1. trigonal SnPt₂SSe₅ in P3m1, neutral vacancy on the Se sublattice (V_Se) (site 3 of 5), 36-atom supercell: rVV10 density of states within about 0.4 eV of the Fermi level 0.213 states/eV per atom
2. Ni3Sn2 in R-3m, (10-11) surface, 17.6 Å film: DFT (r2SCAN) density of states within about 0.2 eV of the Fermi level 0.641 states/eV per atom